First-principles data

r²SCAN+rVV10 predicts that a surface Al atom (bonded to 6 Ru and 3 Al, and to Ni of the adsorbate; 0.1 Å below the adsorbate-free surface's top heavy atom; one of 2 alike) beside intact adsorbed NiCp2 on bare RuAl(110) surface (1.00 nm⁻² coverage) (remark: partly dissociated, with a bond stretched by over 18%) has a shortest Al–Ru bond of 2.49 Å, a d_max(Al–Ru) of 2.63 Å, an Al-Al bond length (min) of 2.88 Å, an Al-Al bond length (max) of 2.92 Å and an Al(surface)-Ni(adsorbate) bond distance of 2.42 Å.